First-principles data

MgSiO3 (Ibam), +3.38% shear strain between [001] and [010] by GW (G0W0 from r²SCAN) => calculated minimum vertical band gap 7.730 eV [lab value: unstrained MgSiO3 (enstatite, Pbca): band gap 8.8 eV (300 K, normal-incidence specular reflectance)]
Al2BP3 (#156), at p = 1.5 GPa by WC => calculated band gap E_g 0.89 eV
gamma titanium monoaluminide, [001]–[110] shear strain: +1.2% by DFT-PBEsol => calculated band gap E_g 0.00 eV [lab value: unstrained TiAl (phase not stated): band gap 0 eV (metallic, no gap)]
YScCu (#107) by HSEsol => atomic volume 22.1 Å3/atom
Nb2CuSi2 (#71) by DFT-PBEsol (remark: without LO-TO splitting) => highest Γ-point phonon frequency 462 cm^-1
ZrVBr6 (#162), at p = 1.5 GPa by r²SCAN+D3(BJ) => ΔV/V -8.124 %
CaMgAl (#189) by DFT-PBEsol => lowest zone-center optical phonon frequency (negative if imaginary) 120.3 cm^-1, e-ph resistivity at 300 K (I ∥ ab) 39.37 μΩ-cm, phonon contribution to the c-axis resistivity at 300 K 19.25 μΩ-cm, dimensionless electron–phonon coupling λ_el-ph 0.366, electron mean free path (EMFP) at 300 K 6.620 nm
TaMo7 (#123) by MACE-MPA-0 (machine-learned potential) => incompressibility 309 GPa
Cu2HgGeSe2Te2 (#42), +1.6% isotropic strain within the (010) plane by PET-OMAD-S (machine-learned potential) (remark: without LO-TO splitting) => highest Γ-point phonon frequency 225 cm^-1
ordered Mg0.2Zn0.8Se (#119) by DFT-PBEsol => C13 50.39 GPa, C33 83.24 GPa, C44 32.16 GPa, VRH Poisson's ratio 0.322, polycrystalline longitudinal sound velocity 4.378 km s⁻¹, aggregate shear-wave velocity V_S 2.244 km s⁻¹
V3Cu2 (#139) by SevenNet-l3i5 (machine-learned potential) (remark: doubtful: it relaxed to a cell whose proportions differ from the given one's by over 8%) => lowest zone-center optical phonon frequency (negative if imaginary) 114.8 cm^-1
ordered Sr0.5Ca0.5I2 (#65) by DFT-PBEsol (remark: without LO-TO splitting) => highest Γ-point phonon frequency 174 cm^-1
Li2CdSnTe3Se (#8) by DFT-r2SCAN => lowest zone-center optical phonon frequency (negative if imaginary) 43.04 cm^-1
FrLi3S2 (#164), -2% isotropic strain within the (10-10) plane by DFT-HSE06 => calculated band gap E_g 3.46 eV
TiO2 (I4/mmm) by rigid-ion Morse (force field) => lowest zone-center optical phonon frequency (negative if imaginary) 42.12 cm^-1
Nb2Cu (#140) by DFT-r2SCAN => e-ph resistivity at 300 K (I ∥ ab) 64.94 μΩ-cm, phonon contribution to the c-axis resistivity at 300 K 64.60 μΩ-cm, dimensionless electron–phonon coupling λ_el-ph 0.531, electron mean free path (EMFP) at 300 K 2.546 nm
Ba2SrCu3O6 (#12) by DFT-HSE06 => electronic DOS in a window of about ±0.4 eV centered on the Fermi energy 0.149 states/eV per atom
LaAuSb (P3m1) by PET-MAD-S 1.6 (machine-learned potential) => incompressibility 59 GPa
ZrTiBSe (#160) by DFT-PBEsol => product of resistivity and electron mean free path, averaged over directions 15.71 10⁻¹⁶ Ω m², basal-plane ρλ 12.51 10⁻¹⁶ Ω m², bulk resistivity × MFP, c direction 32.19 10⁻¹⁶ Ω m², VRH Poisson's ratio 0.215, polycrystalline longitudinal sound velocity 6.728 km s⁻¹, aggregate shear-wave velocity V_S 4.053 km s⁻¹
β-gallium monosulfide, [1-100]–[0001] shear strain: +3.6% by GW (G0W0 from HSE06) => calculated band gap E_g 2.94 eV [lab value: unstrained GaS (P63/mmc): band gap 2.5 eV]
ScPb2TaO6 (#38) by sX-LDA => calculated band gap E_g 3.57 eV
ordered Sn0.2Ge0.4Si0.4 (#44) by r²SCAN+SOC => ΔE_f 0.09 eV/atom
Ni4InSn7 (#215) by DFT-r2SCAN => ΔE_f -0.15 eV/atom
Sc4AsSe3 (#65), +2% isotropic strain within the (001) plane by DFT-r2SCAN (remark: without LO-TO splitting) => highest Γ-point phonon frequency 257 cm^-1